Computed values

| Compound | Space group | Functional | Bulk elastic modulus [GPa] |
|---|---|---|---|
| ordered InSb₀.₇₅As₀.₂₅ | P4̄3m | r2SCAN+rVV10 | 49 |
| BaYCuSe3 | Cmcm | r2SCAN | 50 |
| Ca₂ZnIrO₆ | P2₁/c | r2SCAN | 154 |
| MnNiSi | Pnma | r2SCAN+rVV10 | 164 |
| half-Heusler NbCoSb | F-43m | r2SCAN | 168 |
| FeCoGe₄ | I422 | r2SCAN | 115 |
| Zr₂Ga₃ | Fdd2 | r2SCAN+rVV10 | 125 |
| Bi₃AsTe₂ | C2/c | r2SCAN+rVV10 | 50 |